Calculated properties

Co<sub>2</sub>Si<sub>2</sub>U (I4/mmm, No. 139) (no spin) was studied in DFT-r2SCAN, where its density equals 9.76 g/cm³, its cohesive energy equals 5.33 eV/atom and its states at Fermi level equals 1.132 per eV per atom.
Within r2SCAN+rVV10, Pb<sub>6</sub>Sb<sub>4</sub>Te<sub>7</sub>Tl<sub>2</sub> (R-3m, No. 166) (no spin) is found to have a density of 7.95 g/cm³, a cohesive energy of 3.08 eV/atom and a states at Fermi level of 0.02 per eV per atom.
Within DFT-r2SCAN, Br<sub>3</sub>RbSr (R-3c, No. 167) is found to have a density of 3.43 g/cm³ and a cohesive energy of 3.55 eV/atom.
Within DFT-r2SCAN, InLuPt<sub>4</sub>Sc<sub>2</sub> (P4/mmm, No. 123) is found to have a density of 13.24 g/cm³, a cohesive energy of 5.86 eV/atom and a states at Fermi level of 0.45 per eV per atom.
Within DFT-r2SCAN, the potassium gadolinium beryllium germanide KGdBe2Ge2 (P-3m1) is found to have a density of 4.65 g/cm³, an energy above competing phases of 113 meV/atom, a cohesive energy of 3.72 eV/atom and a states at Fermi level of 0.15 per eV per atom.
Within DFT-r2SCAN, AgBr<sub>6</sub>CeK<sub>2</sub> (Fm-3m, No. 225) is found to have a density of 3.63 g/cm³, an energy above competing phases of 90 meV/atom and a cohesive energy of 3.37 eV/atom.
Within r2SCAN+rVV10, boron fluoride oxide (P3m1, No. 156) is found to have a density of 3.20 g/cm³, an energy above competing phases of 124 meV/atom and a cohesive energy of 6.00 eV/atom.
FeLu<sub>6</sub>Mn<sub>2</sub> (P-62m, No. 189) was studied in DFT-r2SCAN, where its density equals 9.46 g/cm³, its energy above competing phases equals 89 meV/atom, its cohesive energy equals 4.08 eV/atom and its states at Fermi level equals 0.93 per eV per atom.
Cl<sub>5</sub>Cs<sub>2</sub>Ni (P4/mmm, No. 123) was studied in DFT-r2SCAN, where its density equals 3.20 g/cm³, its energy above competing phases equals 9 meV/atom and its cohesive energy equals 3.15 eV/atom.
Within r2SCAN+U+rVV10, Li<sub>5</sub>Lu<sub>3</sub>O<sub>10</sub>V<sub>2</sub> (P-1, No. 2) is found to have a density of 6.51 g/cm³ and an energy above competing phases of 68 meV/atom.
Within r2SCAN+U, Co<sub>2</sub>Lu<sub>3</sub>NiO<sub>9</sub> (P2<sub>1</sub>2<sub>1</sub>2<sub>1</sub>, No. 19) is found to have a density of 9.14 g/cm³ and an energy above competing phases of 18 meV/atom.
CaMnCr2O6 (Amm2) was studied in DFT-PBEsol, where its density equals 4.20 g/cm³.
KMoO<sub>6</sub>SrW (F-43m, No. 216) was studied in r2SCAN+U, where its density equals 6.50 g/cm³ and its energy above competing phases equals -24 meV/atom.
C54 titanium disilicide (Fddd, No. 70) was studied in DFT-PBE, where its density equals 4.06 g/cm³, its energy above competing phases equals 7 meV/atom, its cohesive energy equals 5.36 eV/atom and its states at Fermi level equals 0.39 per eV per atom. Measurements on it find a density of 3.9 g/cm³ (orthorhombic).
Within r2SCAN+rVV10, HMn2O6Y (Cm) is found to have a density of 4.85 g/cm³, an energy above competing phases of 9 meV/atom and a cohesive energy of 5.50 eV/atom.
Sr2BC2N2(CN) (Cm) was studied in DFT-r2SCAN, where its density equals 2.91 g/cm³ and its cohesive energy equals 5.62 eV/atom.